Relaxed structures from a DFT study of SiHI2 adsorbed on Si-terminated NbSi2(10-12) precovered with 9.1 Cl per nm²

They can include metastable forms and reference structures, such as a clean host or a free molecule. Learned potentials proposed many of the starting structures, and made any amorphous part.

A slab (Cl14HI2Nb27Si61), relaxed in rev-vdW-DF2 with the first 45 atoms held:
105
Lattice="14.3393 0 0 -4.658 10.7008 0 0 0 25" pbc="T T F"
Si 10.837 1.617 6
Si 6.56 2.243 6.037
Si -0.275 5.184 6
Si 9.787 5.81 6.037
Si 2.952 8.751 6
Si -1.325 9.377 6.037
Si 13.782 0.504 6.487
Si 2.67 4.071 6.487
Si 5.897 7.638 6.487
Nb 8.364 0.541 6.881
Si 4.105 1.081 6.863
Nb 11.592 4.108 6.881
Si 7.332 4.648 6.863
Nb 0.479 7.674 6.881
Si 10.559 8.215 6.863
Nb 0.284 2.986 7.313
Nb 3.511 6.553 7.313
Nb 6.738 10.12 7.313
Nb 1.702 0.082 7.744
Nb 4.929 3.648 7.744
Nb 8.156 7.215 7.744
Si 9.119 3.031 7.763
Si -1.993 6.598 7.763
Si 1.234 10.165 7.763
Si 12.238 1.901 8.138
Si 1.126 5.468 8.138
Si 4.353 9.035 8.138
Si 6.803 2.023 8.588
Si 2.526 2.649 8.626
Si 10.03 5.59 8.588
Si 5.753 6.216 8.626
Si -1.082 9.157 8.588
Si 8.981 9.783 8.626
Si 9.748 0.911 9.076
Si -1.364 4.478 9.076
Si 1.863 8.045 9.076
Nb 4.331 0.947 9.47
Si 0.071 1.487 9.451
Nb 7.558 4.514 9.47
Si 3.298 5.054 9.451
Nb 10.785 8.081 9.47
Si 6.525 8.621 9.451
Nb 10.589 3.393 9.901
Nb -0.523 6.96 9.901
Nb 2.704 10.526 9.901
Nb 12.008 0.496 10.293
Nb 0.887 4.071 10.304
Si 8.334 7.018 10.317
Nb 4.123 7.593 10.272
Si -2.783 10.611 10.342
Si 5.089 3.455 10.366
Si 8.221 2.279 10.675
Si 11.426 5.833 10.72
Si 0.319 9.425 10.687
Si 12.856 3.112 11.236
Si 1.717 6.643 11.223
Si 4.961 10.22 11.222
Si 2.64 2.454 11.286
Si 6.004 5.988 11.255
Si 9.194 9.579 11.266
Si -2.138 8.498 11.628
Si 5.696 1.329 11.685
Si 8.935 4.954 11.75
Nb 0.266 1.377 12.008
Nb 3.552 5.007 11.987
Si -0.773 5.444 12.04
Nb 6.777 8.521 11.998
Si 10.485 1.834 12.079
Si 2.473 9.023 12.097
Nb 3.391 0.18 12.435
Nb 9.855 7.339 12.416
Nb 6.575 3.708 12.559
Nb 7.944 0.886 12.802
Nb 0.035 7.97 12.827
Si 4.455 8.016 12.815
Si 12.283 0.311 12.856
Nb 11.236 4.402 12.979
Si 4.162 2.762 13.1
Si 1.266 4.788 13.191
Si 8.967 3.134 13.32
Si 7.553 6.495 13.286
Si -3.701 9.904 13.257
Si -2.233 6.898 13.597
Si 1.126 10.194 13.662
Si 12.687 2.408 13.937
Cl 3.939 6.429 14.137
Si 0.756 2.76 14.2
Si 6.257 9.436 14.264
Cl 3.443 1.423 14.741
Cl 6.692 2.154 14.7
Cl 0.995 6.516 14.731
Cl 6.645 5.218 14.755
Cl 9.182 7.09 14.882
Cl 4.587 10.696 14.888
Cl -1.478 8.49 14.97
Cl 9.697 3.795 15.167
Cl -2.063 5.418 15.221
Cl -4.258 10.114 15.281
Cl 1.382 9.921 15.743
Cl 12.3 1.821 15.968
Cl 6.748 8.883 16.183
Si 0.983 3.148 16.555
I 3.153 4.335 16.917
H -0.054 4.122 16.996
I 1.015 1.316 18.204

A slab (Cl14HI2Nb27Si61), relaxed in rev-vdW-DF2 with the first 45 atoms held:
105
Lattice="14.3393 0 0 -4.658 10.7008 0 0 0 25" pbc="T T F"
Si 10.837 1.617 6
Si 6.56 2.243 6.037
Si -0.275 5.184 6
Si 9.787 5.81 6.037
Si 2.952 8.751 6
Si -1.325 9.377 6.037
Si 13.782 0.504 6.487
Si 2.67 4.071 6.487
Si 5.897 7.638 6.487
Nb 8.364 0.541 6.881
Si 4.105 1.081 6.863
Nb 11.592 4.108 6.881
Si 7.332 4.648 6.863
Nb 0.479 7.674 6.881
Si 10.559 8.215 6.863
Nb 0.284 2.986 7.313
Nb 3.511 6.553 7.313
Nb 6.738 10.12 7.313
Nb 1.702 0.082 7.744
Nb 4.929 3.648 7.744
Nb 8.156 7.215 7.744
Si 9.119 3.031 7.763
Si -1.993 6.598 7.763
Si 1.234 10.165 7.763
Si 12.238 1.901 8.138
Si 1.126 5.468 8.138
Si 4.353 9.035 8.138
Si 6.803 2.023 8.588
Si 2.526 2.649 8.626
Si 10.03 5.59 8.588
Si 5.753 6.216 8.626
Si -1.082 9.157 8.588
Si 8.981 9.783 8.626
Si 9.748 0.911 9.076
Si -1.364 4.478 9.076
Si 1.863 8.045 9.076
Nb 4.331 0.947 9.47
Si 0.071 1.487 9.451
Nb 7.558 4.514 9.47
Si 3.298 5.054 9.451
Nb 10.785 8.081 9.47
Si 6.525 8.621 9.451
Nb 10.589 3.393 9.901
Nb -0.523 6.96 9.901
Nb 2.704 10.526 9.901
Nb 12.008 0.494 10.289
Nb 0.887 4.071 10.303
Si 8.334 7.019 10.316
Nb 4.124 7.593 10.274
Si -2.786 10.614 10.343
Si 5.089 3.454 10.366
Si 8.221 2.279 10.675
Si 11.424 5.833 10.718
Si 0.321 9.422 10.686
Si 12.858 3.111 11.247
Si 1.718 6.641 11.218
Si 4.961 10.22 11.221
Si 2.636 2.454 11.293
Si 6.004 5.987 11.255
Si 9.196 9.583 11.27
Si -2.134 8.501 11.623
Si 5.696 1.33 11.684
Si 8.934 4.955 11.751
Nb 0.266 1.378 12.01
Nb 3.553 5.008 11.99
Si -0.774 5.448 12.031
Nb 6.777 8.521 11.996
Si 10.486 1.832 12.08
Si 2.475 9.022 12.096
Nb 3.397 0.175 12.43
Nb 9.853 7.345 12.417
Nb 6.574 3.707 12.559
Si 12.286 0.316 12.847
Nb 7.943 0.886 12.801
Nb 0.039 7.962 12.827
Si 4.455 8.012 12.818
Nb 11.231 4.401 12.98
Si 4.159 2.759 13.103
Si 1.263 4.857 13.197
Si 8.968 3.132 13.32
Si 7.555 6.496 13.284
Si -3.697 9.912 13.274
Si -2.237 6.907 13.589
Si 1.128 10.189 13.661
Si 12.684 2.405 13.956
Cl 3.949 6.423 14.142
Si 0.705 2.857 14.203
Si 6.245 9.43 14.26
Cl 3.452 1.381 14.721
Cl 6.692 2.154 14.7
Cl 6.657 5.217 14.755
Cl 1.009 6.539 14.761
Cl 9.188 7.101 14.883
Cl 4.582 10.692 14.886
Cl -1.473 8.495 14.965
Cl 9.706 3.79 15.168
Cl -2.067 5.431 15.195
Cl -4.231 10.133 15.314
Cl 1.387 9.92 15.743
Cl 12.262 1.7 15.941
Cl 6.716 8.842 16.175
Si 1.179 2.972 16.557
I 3.367 4.144 16.89
H 1.352 1.621 17.159
I -0.342 4.213 18.059

A slab (Cl14Nb27Si60), relaxed in rev-vdW-DF2 with the first 45 atoms held:
101
Lattice="14.3393 0 0 -4.658 10.7008 0 0 0 25" pbc="T T F"
Si 10.837 1.617 6
Si 6.56 2.243 6.037
Si -0.275 5.184 6
Si 9.787 5.81 6.037
Si 2.952 8.751 6
Si -1.325 9.377 6.037
Si 13.782 0.504 6.487
Si 2.67 4.071 6.487
Si 5.897 7.638 6.487
Nb 8.364 0.541 6.881
Si 4.105 1.081 6.863
Nb 11.592 4.108 6.881
Si 7.332 4.648 6.863
Nb 0.479 7.674 6.881
Si 10.559 8.215 6.863
Nb 0.284 2.986 7.313
Nb 3.511 6.553 7.313
Nb 6.738 10.12 7.313
Nb 1.702 0.082 7.744
Nb 4.929 3.648 7.744
Nb 8.156 7.215 7.744
Si 9.119 3.031 7.763
Si -1.993 6.598 7.763
Si 1.234 10.165 7.763
Si 12.238 1.901 8.138
Si 1.126 5.468 8.138
Si 4.353 9.035 8.138
Si 6.803 2.023 8.588
Si 2.526 2.649 8.626
Si 10.03 5.59 8.588
Si 5.753 6.216 8.626
Si -1.082 9.157 8.588
Si 8.981 9.783 8.626
Si 9.748 0.911 9.076
Si -1.364 4.478 9.076
Si 1.863 8.045 9.076
Nb 4.331 0.947 9.47
Si 0.071 1.487 9.451
Nb 7.558 4.514 9.47
Si 3.298 5.054 9.451
Nb 10.785 8.081 9.47
Si 6.525 8.621 9.451
Nb 10.589 3.393 9.901
Nb -0.523 6.96 9.901
Nb 2.704 10.526 9.901
Nb 12.016 0.491 10.321
Nb 0.9 4.064 10.338
Si 8.323 7.017 10.318
Nb 4.114 7.592 10.285
Si -2.787 10.575 10.323
Si 5.114 3.447 10.363
Si 8.221 2.276 10.681
Si 11.396 5.838 10.719
Si 0.309 9.423 10.694
Si 2.72 2.388 11.146
Si 12.848 3.1 11.189
Si 1.748 6.7 11.188
Si 4.966 10.229 11.226
Si 5.97 5.966 11.269
Si 9.173 9.563 11.268
Si -2.15 8.499 11.612
Si 5.709 1.316 11.684
Si 8.94 4.95 11.751
Nb 0.28 1.374 11.959
Nb 3.481 4.957 12.034
Si -0.811 5.461 12.01
Nb 6.759 8.515 12.005
Si 10.503 1.826 12.08
Si 2.465 9.036 12.108
Nb 3.357 0.204 12.43
Nb 9.832 7.341 12.428
Nb 6.576 3.7 12.579
Nb 7.945 0.881 12.816
Si 4.455 8.059 12.845
Si 12.301 0.397 12.942
Nb 0.008 8.001 12.864
Si 1.329 3.415 13.025
Nb 11.29 4.397 12.994
Si 4.129 2.728 13.106
Si -3.711 9.9 13.249
Si 8.994 3.126 13.316
Si 1.201 5.627 13.292
Si 7.535 6.477 13.266
Si -2.281 6.945 13.599
Si 1.086 10.257 13.67
Si 13.026 2.581 13.791
Cl 3.988 6.39 14.172
Si 6.351 9.536 14.275
Cl 6.684 2.167 14.701
Cl 3.337 1.511 14.773
Cl 6.702 5.202 14.777
Cl 9.206 7.082 14.901
Cl -1.532 8.562 14.949
Cl 4.563 10.66 14.903
Cl 1.075 6.821 15.07
Cl 9.833 3.68 15.171
Cl -2.005 5.464 15.187
Cl -4.252 10.16 15.272
Cl 1.293 10.049 15.774
Cl -0.97 2.413 15.863
Cl 6.893 9.076 16.21
